Calculated properties

With r2SCAN+rVV10, against HSE06's band edges, we obtain for a phosphorus dopant on a chromium site in tetragonal zinc chromate (I$\bar{4}$, No. 82) an acceptor transition level relative to the valence band maximum of 2.22 eV, a deepest defect transition level, from the nearer of the VBM and CBM of 1.45 eV and a classical capture barrier height in the configuration coordinate diagram of 0.09 eV.
Calculations on an antimony dopant on a tellurium site in orthorhombic GaTeI (Pbca, No. 61) with r2SCAN+rVV10, against HSE06's band edges yield an acceptor transition level relative to the valence band maximum of 0.90 eV and a deepest defect transition level, from the nearer of the VBM and CBM of 0.90 eV.
Calculations on a cadmium dopant on an indium site in monoclinic BeIn$_{2}$S$_{4}$ (Pc, No. 7) with r2SCAN+rVV10, against HSE06's band edges yield an acceptor transition level relative to the valence band maximum of 0.72 eV, a deepest defect transition level, from the nearer of the VBM and CBM of 0.72 eV, an acceptor-related photoluminescence band maximum ħω_max of 1.61 eV and a classical capture barrier height in the configuration coordinate diagram of 1.16 eV.
Calculations on an antimony dopant on a tellurium site in tetragonal Be$_{2}$TeSe (I$\bar{4}$2d, No. 122) with r2SCAN+rVV10, against HSE06's band edges yield an acceptor transition level relative to the valence band maximum of 0.96 eV and a deepest defect transition level, from the nearer of the VBM and CBM of 0.96 eV.
With r2SCAN, against HSE06's band edges, we obtain for an aluminum dopant on a silicon site in monoclinic ZnBeSnSiN$_{4}$ (Pc, No. 7) an acceptor transition level relative to the valence band maximum of 0.68 eV and a deepest defect transition level, from the nearer of the VBM and CBM of 0.68 eV.
Calculations on P on S's site in AgCuGaAlS4 (I-4) with r2SCAN+rVV10, against HSE06's band edges yield an acceptor transition level relative to the valence band maximum of 1.22 eV and a deepest defect transition level, from the nearer of the VBM and CBM of 1.22 eV.
With r2SCAN+rVV10, against HSE06's band edges, we obtain for an arsenic dopant on a selenium site in tetragonal magnesium indium selenide (I$\bar{4}$, No. 82) an acceptor transition level relative to the valence band maximum of 1.37 eV, a deepest defect transition level, from the nearer of the VBM and CBM of 0.93 eV, an acceptor-related photoluminescence band maximum ħω_max of 0.50 eV and a classical capture barrier height in the configuration coordinate diagram of 0.15 eV.
Calculations on Zn on Ga's site in KNa3Ga4O8 (P-4) with r2SCAN, against HSE06's band edges yield an acceptor transition level relative to the valence band maximum of 2.08 eV and a deepest defect transition level, from the nearer of the VBM and CBM of 2.08 eV.